Relaxed structures from a DFT study of N on O's site near the interface of amorphous Al2O3 on amorphous InGaZnO4

They can include metastable forms and reference structures, such as a clean host or a free molecule. Learned potentials proposed many of the starting structures, and made any amorphous part.

A periodic cell (Al52Ga20In20NO157Zn20, charge +2, net moment 1 μB), relaxed in r2SCAN:
270
Lattice="11 0 0 0 11 0 0 0 25.6374" pbc="T T T"
O 7.565 9.502 0.226
Ga 8.295 3.773 0.285
O 0.282 9.942 0.255
In 2.586 3.969 0.467
O 5.7 7.207 0.649
Zn 6.956 0.278 0.698
Zn 3.555 0.533 0.669
In 9.406 9.12 1.032
Ga 5.701 5.321 1.054
O 8.983 5.324 1.127
In 10.943 6.176 1.13
In 3.583 7.527 1.077
O 1.397 7.737 1.137
O 5.862 3.243 1.172
O 3.847 5.391 1.339
O 3.136 2.222 1.636
O 9.085 2.656 1.56
Zn 10.979 2.927 1.613
O 3.336 9.826 1.608
O 0.43 1.011 1.748
Zn 1.461 9.651 1.851
O 0.922 4.503 2.154
O 5.803 0.304 2.372
O 8.763 10.647 2.438
O 9.645 7.584 2.529
Ga 5.679 2.136 2.564
O 6.406 5.591 2.839
Zn 8.448 5.882 2.946
Ga 10.341 0.346 3.05
O 4.303 7.716 3.093
Ga 2.799 2.04 3.41
Zn 8.723 2.92 3.394
O 0.382 9.783 3.503
In 4.283 9.905 3.485
O 1.04 6.775 3.721
O 7.069 2.143 3.823
O 4.54 2.745 3.925
Zn 4.944 4.752 3.904
Ga 1.319 4.937 3.907
Ga 10.721 8.039 3.97
In 7.358 10.96 4.126
O 2.929 0.403 4.173
O 1.56 3.012 4.344
O 9.4 4.468 4.295
Zn 2.871 7.151 4.268
In 6.054 7.347 4.259
O 10.017 1.501 4.447
O 3.158 5.204 4.541
O 6.023 9.412 4.498
O 7.986 6.921 4.917
Zn 1.613 10.244 5.011
O 2.95 8.87 5.118
Zn 10.758 3.182 5.408
O 6.262 4.369 5.416
O 8.769 10.086 5.447
Ga 5.824 2.551 5.473
O 0.762 4.905 5.842
O 10.664 8.157 5.787
In 8.275 5.048 5.942
O 6.582 0.95 5.955
O 5.071 6.852 6.092
In 2.596 3.845 6.156
In 9.819 0.567 6.427
In 8.67 8.263 6.551
Zn 0.278 6.534 6.711
O 0.836 10.732 6.734
N 4.329 2.641 6.765
In 3.888 8.323 6.891
O 9.769 2.628 7.041
Zn 2.624 0.861 7.266
O 1.54 2.462 7.284
Zn 5.697 5.39 7.259
O 4.116 10.448 7.323
O 9.385 6.303 7.374
O 4.211 4.103 7.556
O 1.746 7.639 7.576
In 6.379 10.789 7.626
O 7.022 8.769 7.736
O 7.436 4.379 7.766
Ga 0.795 9.236 7.843
O 8.472 0.388 8.076
In 8.094 2.503 8.479
O 10.101 9.003 8.599
Ga 4.478 2.457 8.702
O 6.155 1.746 8.798
In 0.221 2.999 8.804
Zn 8.552 5.455 9.002
O 4.183 8.283 8.998
O 5.81 6.047 9.169
Ga 3.889 10.151 9.242
O 3.34 1.044 9.256
O 1.93 9.699 9.324
Zn 2.247 7.598 9.541
O 0.006 1.067 9.561
In 6.303 8.079 9.594
O 9.397 3.743 9.68
O 5.743 10.257 9.765
In 9.422 10.835 9.879
O 1.584 3.914 10.093
Ga 9.966 7.852 10.112
Zn 1.637 0.386 10.231
O 8.282 7.02 10.189
O 4.405 3.467 10.288
O 0.48 6.89 10.334
Ga 4.729 5.283 10.414
Zn 6.256 0.984 10.642
O 8.145 1.345 10.596
O 3.212 6.422 10.754
Ga 2.816 3.001 11.205
O 9.782 9.328 11.271
In 1.326 5.43 11.602
O 2.212 1.373 11.74
In 9.061 2.797 11.722
O 3.365 9.363 11.827
O 5.467 5.915 12.02
Zn 7.562 6.29 11.993
Ga 4.243 7.528 11.972
O 5.889 8.479 11.976
O 5.224 1.191 12.22
O 10.89 3.469 12.382
O 8.166 4.55 12.408
O 2.857 4.25 12.534
Zn 4.945 10.31 12.494
O 10.218 1.175 12.799
Ga 1.049 1.218 13.131
Ga 9.804 8.903 13.068
O 8.3 7.752 13.193
Ga 2.278 9.065 13.336
O 0.548 8.206 13.364
Zn 4.369 4.888 13.472
O 0.443 5.538 13.518
O 3.261 7.305 13.477
Ga 5.936 2.01 13.673
O 7.801 2.152 13.674
Ga 6.694 8.434 13.775
O 5.897 3.815 13.983
O 1.529 10.68 13.957
Al 7.757 4.054 14.059
O 6.246 10.191 14.076
Al 0.071 3.939 14.18
O 1.093 2.507 14.363
O 9.525 9.957 14.529
Al 0.609 6.899 14.584
In 9.31 1.092 14.819
O 9.414 3.715 14.873
O 7.485 5.58 15.021
O 3.144 9.196 15.085
O 5.754 7.606 15.221
O 4.16 5.687 15.347
Al 3.654 7.481 15.319
O 5.342 1.456 15.373
O 1.967 6.718 15.639
O 10.192 7.21 15.557
Al 1.995 10.392 15.715
Al 6.188 10.928 15.686
Al 5.86 5.708 15.843
O 3.105 3.402 15.854
O 0.674 4.273 16.012
Al 9.855 8.969 15.99
Al 1.451 2.51 16.117
Al 2.476 5.041 16.09
Al 8.631 6.49 16.079
O 7.84 0.303 16.217
O 2.282 0.984 16.316
O 8.214 8.275 16.335
Al 4.625 2.759 16.432
O 0.469 9.642 16.382
O 10.563 1.866 16.473
Al 9.8 3.539 16.704
O 5.776 4.108 16.774
O 5.53 9.742 16.797
Al 6.552 8.243 16.938
O 8.935 5.121 17.191
O 8.085 2.777 17.253
O 6.706 6.414 17.349
O 3.945 7.636 17.281
Al 7.299 4.292 17.645
O 2.727 10.125 17.662
Al 7.91 1.121 17.795
O 4.314 1.927 17.938
O 2.508 5.216 17.852
Al 4.194 9.281 17.854
O 1.556 2.591 18.056
Al 0.972 9.568 18.108
Al 2.648 1.041 18.159
Al 2.745 6.865 18.368
O 10.331 3.505 18.505
O 6.49 0.515 18.646
O 1.383 7.931 18.569
O 10.213 9.093 18.619
Al 10.903 1.782 18.658
Al 1.171 4.303 18.683
O 6.77 8.508 18.714
O 0.904 0.213 18.826
O 9.344 0.8 18.76
O 0.128 5.738 18.914
Al 9.469 5.043 19.236
Al 7.222 6.794 19.155
O 7.483 4.734 19.339
O 8.957 6.828 19.327
Al 10.707 7.433 19.3
Al 5.127 1.5 19.485
O 4.559 9.328 19.632
Al 9.483 10.298 19.685
Al 6.388 9.962 19.806
O 3.35 0.866 19.889
O 3.476 6.731 19.966
O 5.963 6.387 20.341
O 0.468 1.926 20.446
O 1.904 4.241 20.363
O 6 2.796 20.456
O 7.995 10.188 20.529
Al 0.988 0.207 20.728
Al 6.163 4.621 20.791
Al 4.859 7.757 20.757
O 2.062 9.756 20.849
O 5.576 0.342 20.888
O 9.78 4.71 20.961
O 0.11 7.475 21.028
Al 3.761 10.448 20.964
Al 2.966 5.476 21.088
O 10.451 10.397 21.104
Al 1.315 2.997 21.494
O 6.217 8.772 21.463
O 4.401 4.576 21.643
Al 6.61 1.654 21.821
Al 0.071 5.783 21.836
Al 1.666 8.18 21.786
O 3.625 8.274 22.007
O 1.844 6.292 22.176
Al 7.598 9.62 22.154
O 8.273 2.346 22.253
O 7.195 4.862 22.303
Al 8.871 4.191 22.396
O 1.013 0.492 22.541
O 2.712 2.462 22.507
O 0.46 3.988 22.642
O 3.877 10.937 22.769
Al 4.163 3.371 22.917
Al 10.618 10.262 22.884
O 7.004 0.112 23.021
O 9.073 9.092 23.003
O 5.619 2.387 23.133
O 9.803 5.94 23.116
Al 2.485 0.864 23.314
O 0.778 8.881 23.286
O 5.033 6.46 23.595
Al 4.154 7.932 23.636
Al 6.587 5.781 23.7
Al 9.29 7.474 23.762
Al 5.362 10.849 23.75
Al 8.702 1.72 23.872
O 10.011 0.549 24.202
O 9.321 3.549 24.209
O 7.59 7.182 24.196
O 5.369 9.142 24.249
Al 0.105 3.962 24.329
O 4.081 3.498 24.684
O 2.84 8.07 24.773
O 2.154 0.549 24.974
Al 5.72 2.647 25.023
Al 1.059 8.423 25.017
O 6.707 4.635 25.096
O 5.205 0.82 25.247
O 7.502 1.967 25.178
O 1.007 5.179 25.205
O 10.273 7.689 25.233
Al 6.562 8.24 25.197
O 0.611 2.608 25.345
Al 0.452 0.772 25.503

A periodic cell (Al52Ga20In20NO157Zn20, charge +2, net moment 1 μB), relaxed in r2SCAN:
270
Lattice="11 0 0 0 11 0 0 0 25.6374" pbc="T T T"
O 7.576 9.487 0.234
Ga 8.297 3.764 0.302
O 0.285 9.93 0.26
In 2.588 3.959 0.475
Zn 6.957 0.265 0.653
Zn 3.55 0.523 0.661
O 5.711 7.198 0.661
In 9.416 9.097 1.046
Ga 5.705 5.315 1.069
O 8.99 5.323 1.116
In 3.589 7.516 1.071
O 1.401 7.725 1.141
O 5.863 3.236 1.157
In 10.954 6.159 1.162
O 3.85 5.386 1.334
O 3.116 2.206 1.622
O 9.068 2.655 1.596
Zn 10.966 2.913 1.613
O 3.349 9.806 1.591
O 0.433 1 1.752
Zn 1.472 9.639 1.849
O 0.926 4.468 2.187
O 5.829 0.266 2.352
Ga 5.725 2.101 2.519
O 8.805 10.625 2.454
O 9.634 7.566 2.553
O 6.407 5.572 2.866
Zn 8.459 5.828 2.957
Ga 10.378 0.33 3.076
O 4.319 7.708 3.095
Ga 2.827 2.037 3.406
Zn 8.806 2.894 3.47
O 0.401 9.755 3.505
In 4.29 9.884 3.471
O 1.035 6.751 3.709
O 7.107 2.091 3.788
O 4.577 2.73 3.857
Zn 4.972 4.718 3.938
Ga 1.312 4.91 3.944
Ga 10.721 8.02 3.987
O 2.92 0.374 4.124
In 7.396 10.89 4.09
Zn 2.859 7.15 4.237
O 9.366 4.521 4.277
In 6.046 7.327 4.296
O 1.665 3.019 4.419
O 10.085 1.5 4.476
O 3.186 5.216 4.546
O 6.015 9.406 4.526
O 7.952 6.904 4.997
Zn 1.621 10.22 5.012
O 2.959 8.85 5.124
Ga 5.907 2.427 5.38
O 8.802 10.03 5.433
O 6.216 4.249 5.491
Zn 0.009 3.028 5.618
O 10.684 8.151 5.804
O 0.795 4.925 5.859
O 6.822 0.949 5.98
In 8.285 5.008 5.967
O 5.069 6.789 6.128
N 4.183 1.998 6.323
In 2.694 3.991 6.256
In 9.723 0.564 6.439
In 8.681 8.235 6.587
Zn 0.289 6.539 6.74
O 0.848 10.782 6.722
In 3.898 8.282 6.898
Zn 2.596 0.925 7.138
O 9.707 2.63 7.054
O 1.456 2.584 7.223
Zn 5.647 5.326 7.336
O 4.186 10.392 7.284
O 9.411 6.293 7.404
O 1.756 7.669 7.595
In 6.366 10.783 7.609
O 4.079 4.17 7.762
O 7.424 4.42 7.798
O 7.041 8.777 7.777
Ga 0.808 9.276 7.832
O 8.437 0.392 8.13
In 8.046 2.526 8.485
O 10.123 9.048 8.603
O 6.032 1.84 8.67
Ga 4.386 2.646 8.754
In 0.204 3.058 8.842
Zn 8.536 5.494 9.029
O 4.185 8.303 9.018
O 3.29 1.148 9.098
O 5.845 6.066 9.234
Ga 3.882 10.197 9.17
O 1.96 9.77 9.3
O 10.979 1.122 9.577
Zn 2.268 7.641 9.555
In 6.295 8.114 9.627
O 9.379 3.776 9.689
O 5.697 10.336 9.756
In 9.396 10.893 9.925
O 1.586 3.951 10.135
Ga 9.976 7.901 10.111
Zn 1.65 0.471 10.171
O 8.301 7.062 10.211
O 0.5 6.957 10.35
O 4.428 3.486 10.437
Ga 4.735 5.316 10.454
Zn 6.16 1.089 10.574
O 8.061 1.426 10.557
O 3.213 6.444 10.775
Ga 2.789 3.055 11.292
O 9.775 9.371 11.282
In 1.329 5.502 11.625
O 2.214 1.39 11.729
In 9.029 2.827 11.719
O 3.353 9.37 11.848
Zn 7.566 6.32 12.002
Ga 4.238 7.561 11.989
O 5.891 8.514 11.954
O 5.461 5.957 12.067
O 5.202 1.216 12.21
O 10.878 3.438 12.378
O 8.15 4.576 12.417
Zn 4.941 10.337 12.465
O 2.802 4.297 12.618
O 10.187 1.167 12.765
Ga 1.02 1.215 13.105
Ga 9.796 8.926 13.077
O 8.291 7.78 13.2
Ga 2.263 9.072 13.346
O 0.532 8.21 13.369
Zn 4.363 4.923 13.49
O 0.382 5.549 13.512
O 3.248 7.31 13.487
Ga 5.92 2.026 13.666
O 7.785 2.166 13.661
Ga 6.682 8.456 13.776
O 5.883 3.829 13.99
O 1.508 10.689 13.951
Al 7.741 4.069 14.063
O 6.227 10.209 14.07
Al 0.056 3.937 14.171
O 1.061 2.49 14.357
O 9.519 9.976 14.539
Al 0.581 6.899 14.59
In 9.295 1.111 14.812
O 9.399 3.707 14.872
O 7.477 5.592 15.026
O 3.123 9.204 15.093
O 5.745 7.62 15.219
Al 3.634 7.49 15.327
O 5.329 1.47 15.366
O 4.149 5.701 15.367
O 1.948 6.718 15.634
O 10.176 7.223 15.574
Al 1.976 10.404 15.711
Al 6.171 10.942 15.683
O 3.092 3.408 15.847
Al 5.852 5.721 15.848
O 0.663 4.274 15.999
Al 9.843 8.985 16.001
Al 1.438 2.513 16.111
Al 2.462 5.044 16.088
Al 8.613 6.505 16.094
O 7.825 0.316 16.211
O 2.275 0.991 16.314
O 8.2 8.294 16.338
Al 4.615 2.77 16.429
O 0.459 9.654 16.386
O 10.552 1.87 16.477
Al 9.79 3.544 16.704
O 5.768 4.119 16.777
O 5.516 9.755 16.796
Al 6.539 8.259 16.939
O 8.925 5.125 17.192
O 8.076 2.781 17.256
O 6.703 6.429 17.348
O 3.931 7.646 17.282
Al 7.292 4.294 17.647
O 2.718 10.136 17.668
Al 7.901 1.124 17.793
O 2.494 5.22 17.85
O 4.308 1.937 17.935
Al 4.183 9.29 17.857
O 1.547 2.597 18.054
Al 0.966 9.575 18.109
Al 2.641 1.049 18.157
Al 2.734 6.869 18.369
O 10.323 3.51 18.505
O 6.482 0.519 18.647
O 1.375 7.937 18.569
O 10.204 9.097 18.616
Al 10.894 1.786 18.657
Al 1.162 4.306 18.686
O 6.759 8.516 18.715
O 0.893 0.218 18.829
O 9.334 0.803 18.76
O 0.12 5.743 18.913
Al 9.461 5.048 19.237
Al 7.214 6.803 19.156
O 7.476 4.741 19.34
O 8.949 6.834 19.328
Al 10.7 7.438 19.3
Al 5.122 1.508 19.483
O 4.55 9.333 19.634
Al 9.475 10.302 19.685
Al 6.38 9.968 19.809
O 3.344 0.875 19.886
O 3.467 6.733 19.965
O 5.955 6.391 20.341
O 0.459 1.929 20.447
O 1.895 4.244 20.365
O 5.998 2.8 20.455
O 7.988 10.189 20.531
Al 0.978 0.21 20.729
Al 6.159 4.625 20.793
Al 4.851 7.761 20.756
O 5.568 0.348 20.887
O 2.058 9.76 20.851
O 9.777 4.711 20.961
O 0.108 7.476 21.028
Al 3.755 10.459 20.959
Al 2.96 5.478 21.088
O 10.444 10.395 21.105
Al 1.307 2.998 21.496
O 6.208 8.775 21.465
O 4.395 4.578 21.642
Al 6.609 1.655 21.821
Al 0.067 5.784 21.837
Al 1.663 8.181 21.789
O 3.619 8.265 22.011
O 1.837 6.291 22.179
Al 7.594 9.616 22.155
O 8.273 2.345 22.255
O 7.193 4.862 22.304
Al 8.871 4.193 22.4
O 1.005 0.493 22.54
O 2.708 2.461 22.505
O 0.455 3.987 22.649
O 3.87 10.934 22.767
Al 4.158 3.372 22.914
Al 10.613 10.257 22.886
O 6.994 0.106 23.018
O 9.069 9.086 23.005
O 5.619 2.394 23.128
O 9.799 5.938 23.117
Al 2.478 0.862 23.312
O 0.774 8.878 23.289
O 5.033 6.454 23.605
Al 4.152 7.924 23.637
Al 6.588 5.775 23.706
Al 5.354 10.839 23.744
Al 9.29 7.47 23.77
Al 8.712 1.725 23.874
O 10.008 0.54 24.205
O 9.319 3.546 24.214
O 7.589 7.178 24.198
Al 0.102 3.957 24.338
O 5.367 9.135 24.257
O 4.077 3.494 24.681
O 2.837 8.059 24.772
O 2.149 0.541 24.97
Al 5.721 2.65 25.01
Al 1.056 8.411 25.02
O 6.711 4.629 25.1
O 5.202 0.818 25.238
O 7.505 1.958 25.176
O 1.006 5.165 25.227
O 10.277 7.676 25.24
Al 6.564 8.232 25.203
O 0.597 2.596 25.348
Al 0.45 0.76 25.508

A periodic cell (Al52Ga20In20NO157Zn20, charge +3), relaxed in r2SCAN:
270
Lattice="11 0 0 0 11 0 0 0 25.6374" pbc="T T T"
O 0.279 10.082 0.132
Ga 8.347 3.695 0.184
O 7.525 9.53 0.255
In 2.607 3.986 0.514
Zn 3.593 0.439 0.644
O 5.711 7.196 0.724
Zn 6.895 0.307 0.801
In 9.402 9.165 0.996
O 9.004 5.235 1.117
Ga 5.68 5.29 1.095
In 10.941 6.134 1.1
In 3.568 7.565 1.082
O 1.333 7.777 1.099
O 5.734 3.218 1.244
O 3.821 5.431 1.329
Zn 10.975 2.721 1.443
O 9.095 2.553 1.489
O 3.276 9.806 1.65
O 3.317 2.115 1.832
Zn 1.378 9.758 1.771
O 0.941 4.329 2.068
O 0.678 1.022 2.232
O 5.666 0.297 2.432
O 8.777 10.661 2.442
O 9.571 7.557 2.468
Ga 5.204 2.111 2.596
O 6.402 5.561 2.894
Zn 8.422 5.857 2.886
O 4.308 7.716 3.107
Ga 10.307 0.278 3.229
Ga 2.181 1.595 3.194
Zn 8.67 2.907 3.275
O 0.334 9.676 3.482
In 4.238 9.875 3.543
O 0.989 6.661 3.571
O 6.996 2.119 3.673
Ga 1.293 4.837 3.822
Ga 10.673 7.928 3.901
Zn 5.004 4.739 3.993
In 7.351 10.945 4.124
Zn 2.823 7.084 4.189
O 2.825 0.291 4.285
O 4.508 2.737 4.325
O 1.455 2.881 4.287
O 9.355 4.41 4.266
In 6.072 7.365 4.278
O 3.153 5.151 4.373
O 9.857 1.48 4.536
O 6.014 9.42 4.539
O 8.006 6.922 4.942
Zn 1.534 9.989 5.051
O 2.951 8.722 5.168
Ga 6.143 2.538 5.281
Zn 10.698 3.185 5.357
O 8.792 10.068 5.468
O 6.276 4.337 5.578
O 10.729 8.066 5.713
In 2.793 3.559 5.766
O 0.875 4.797 5.779
O 6.62 0.962 5.987
In 8.366 5.085 5.958
O 5.105 6.768 6.1
In 9.843 0.519 6.515
In 8.771 8.25 6.596
Zn 0.406 6.448 6.652
O 0.86 10.645 6.768
In 3.894 8.208 6.955
O 10.003 2.576 7.103
Zn 2.651 0.568 7.312
O 2.033 2.372 7.322
Zn 5.912 5.528 7.348
O 9.511 6.277 7.361
O 4.181 10.326 7.371
O 1.767 7.595 7.61
N 3.897 3.801 7.655
O 7.072 8.713 7.736
In 6.419 10.742 7.651
O 7.569 4.404 7.8
Ga 0.818 9.184 7.942
O 8.489 0.403 8.14
O 3.675 4.888 8.194
In 8.159 2.522 8.545
O 10.099 8.986 8.597
O 6.123 1.775 8.694
In 0.398 2.946 8.761
Ga 4.441 2.396 8.974
Zn 8.771 5.437 9.043
O 4.27 8.198 9.051
O 5.89 5.996 9.229
O 3.415 0.904 9.309
O 0.129 0.982 9.438
O 1.977 9.626 9.369
Ga 3.965 10.03 9.369
Zn 2.238 7.487 9.573
In 6.402 8.049 9.646
O 9.561 3.729 9.65
O 5.849 10.242 9.763
O 1.718 3.908 10.007
In 9.476 10.929 10.003
O 8.327 6.998 10.195
Ga 9.975 7.881 10.15
Zn 1.708 0.318 10.293
O 0.452 6.859 10.337
Ga 4.703 5.286 10.433
O 4.465 3.439 10.488
Zn 6.332 0.975 10.633
O 8.174 1.488 10.561
O 3.212 6.408 10.803
Ga 2.778 3.055 11.318
O 9.781 9.348 11.293
In 1.144 5.351 11.645
O 2.179 1.406 11.747
In 9.229 2.841 11.771
O 3.427 9.416 11.751
O 5.477 5.932 12.031
Zn 7.59 6.289 12.025
Ga 4.272 7.529 11.966
O 5.934 8.477 11.969
O 5.281 1.178 12.188
O 0.02 3.637 12.29
O 8.171 4.541 12.39
Zn 4.998 10.31 12.52
O 2.796 4.31 12.61
O 10.12 1.011 12.71
Ga 0.915 1.257 13.063
Ga 9.832 8.98 13.125
O 8.347 7.773 13.203
Ga 2.315 9.126 13.293
O 0.573 8.29 13.386
Zn 4.369 4.904 13.465
O 3.287 7.41 13.476
Ga 5.965 2.031 13.639
O 0.479 5.651 13.642
O 7.82 2.18 13.697
Ga 6.739 8.441 13.787
O 1.562 10.747 13.879
O 5.896 3.832 13.972
Al 7.765 4.069 14.05
Al 0.069 4.006 14.104
O 6.285 10.197 14.07
O 0.949 2.486 14.365
O 9.512 9.959 14.622
Al 0.638 7.019 14.65
In 9.327 1.088 14.787
O 9.43 3.771 14.854
O 7.488 5.61 15.01
O 3.177 9.278 15.071
O 5.754 7.633 15.216
O 5.335 1.469 15.324
O 4.154 5.731 15.321
Al 3.676 7.547 15.308
O 10.229 7.278 15.648
Al 1.99 10.464 15.622
O 2.002 6.806 15.696
Al 6.202 10.959 15.668
O 3.084 3.433 15.792
Al 5.854 5.734 15.821
Al 8.66 6.519 16.047
Al 1.424 2.543 16.089
O 0.678 4.29 16.053
Al 2.471 5.081 16.057
Al 9.848 9.011 16.123
O 7.842 0.35 16.213
O 2.271 1.025 16.288
O 8.186 8.275 16.336
O 0.516 9.693 16.337
Al 4.62 2.795 16.353
O 10.543 1.886 16.514
Al 9.809 3.584 16.685
O 5.77 4.131 16.737
O 5.549 9.783 16.791
Al 6.526 8.249 16.928
O 8.937 5.167 17.192
O 8.082 2.84 17.26
O 3.969 7.696 17.274
O 6.663 6.419 17.362
Al 7.283 4.357 17.626
O 2.75 10.2 17.687
Al 7.917 1.182 17.769
O 2.522 5.246 17.825
Al 4.204 9.34 17.831
O 4.319 1.966 17.866
Al 1.01 9.619 18.041
Al 2.67 1.087 18.111
O 1.558 2.599 18.059
Al 2.737 6.908 18.311
O 10.34 3.534 18.514
O 10.172 9.116 18.46
O 6.498 0.567 18.63
Al 10.898 1.801 18.616
Al 1.167 4.335 18.62
O 1.387 7.996 18.564
O 6.753 8.533 18.709
O 0.876 0.213 18.842
O 9.329 0.836 18.766
O 0.129 5.771 18.899
Al 7.219 6.819 19.143
Al 9.465 5.071 19.227
Al 10.707 7.465 19.249
O 7.465 4.79 19.336
O 8.957 6.867 19.332
Al 5.125 1.568 19.405
O 4.558 9.394 19.623
Al 9.484 10.301 19.61
O 3.388 0.932 19.844
Al 6.399 10.014 19.757
O 3.462 6.775 19.921
O 1.914 4.268 20.306
O 5.926 2.895 20.392
O 5.957 6.452 20.355
O 0.48 1.905 20.498
O 8.011 10.161 20.498
Al 0.972 0.216 20.715
Al 4.826 7.804 20.721
Al 6.138 4.699 20.78
O 5.616 0.426 20.866
Al 3.816 10.543 20.913
O 9.752 4.71 20.961
Al 2.951 5.515 21.041
O 0.126 7.527 20.975
O 2.111 9.867 20.962
O 10.473 10.361 21.044
Al 1.338 3.05 21.441
O 6.142 8.843 21.471
Al 6.51 1.796 21.722
O 4.369 4.629 21.661
Al 0.048 5.81 21.802
Al 1.685 8.171 21.771
O 3.603 8.2 22.015
O 1.816 6.294 22.14
Al 7.569 9.591 22.102
O 8.176 2.33 22.213
O 7.161 4.87 22.312
O 2.724 2.424 22.428
Al 8.831 4.157 22.392
O 0.496 4.001 22.614
O 3.957 10.918 22.729
O 0.93 0.446 22.817
Al 10.499 10.082 22.781
Al 4.121 3.404 22.914
O 9.011 8.972 22.909
O 7.062 0.091 23.079
O 5.578 2.412 23.125
O 9.827 5.973 23.092
Al 2.581 0.844 23.249
O 0.735 8.819 23.256
Al 4.145 7.898 23.642
Al 8.359 1.362 23.715
Al 6.564 5.739 23.748
O 5.009 6.421 23.704
Al 9.25 7.428 23.778
Al 5.391 10.811 23.771
O 9.783 0.358 23.988
O 9.281 3.651 24.15
Al 0.059 3.899 24.272
O 7.573 7.131 24.269
O 5.366 9.109 24.267
O 4.012 3.454 24.695
Al 0.464 0.675 24.756
O 2.826 8.098 24.772
O 2.278 0.618 24.93
Al 1.037 8.434 24.993
Al 5.692 2.67 25.058
O 6.658 4.561 25.131
O 5.218 0.803 25.247
O 7.461 1.952 25.156
O 0.446 2.415 25.194
O 0.983 5.056 25.211
O 10.243 7.729 25.232
Al 6.551 8.219 25.246
